Task: estimate the DFT (r2SCAN) result for WGe2 in I4/mmm (at 4.5 GPa) (remark: without LO-TO splitting).
Answer: highest-frequency Γ mode without LO–TO splitting 282 cm^-1

Task: estimate the PET-OMat-S (machine-learned potential) result for W$_{3}$ZrN$_{4}$ in P3m1, trigonal (remark: without LO-TO splitting).
Answer: highest-frequency Γ mode without LO–TO splitting 673 cm^-1